Calculated properties

Task: estimate the DFT (PBEsol) result for TiVW6 (P4/mmm).
Answer: volume 15.2 Å³ per atom

Task: estimate the DSH+SOC result for K4SnPbSe2Te2 (Pm).
Answer: theoretical band gap 1.69 eV

Task: estimate the DFT (PBEsol) result for RhIn2 (Cmc2_1) (-1.5% uniaxial strain along [001]).
Answer: density of states within about 0.2 eV of the Fermi level 0.438 states/eV per atom, energy relative to the unstrained cell 0.801 meV/atom and uniaxial stress, positive in tension -0.820 GPa

Q: What does DFT (LDA) give for InAlB2P4 (Pmm2)?
A: The theoretical smallest direct gap is 0.389 eV.

Q: What does rVV10 give for Cd2MnI2Cl4 (C2/m) (remark: doubtful)?
A: The hole mass (harmonic mean over directions) is 1.213 m_e.

Task: estimate the DFT (r2SCAN) result for ordered In0.4Al0.6Sb (R3m).
Answer: volume 31.7 Å³ per atom

Task: estimate the PBEsol+DMFT result for CoBiS (Pmn2_1).
Answer: theoretical band gap 0.00 eV

Task: estimate the PET-OMAD-S (machine-learned potential) result for SrPdAs (P6_3/mmc) (on the lattice of SrPdP) (remark: without LO-TO splitting).
Answer: highest zone-center phonon 293 cm⁻¹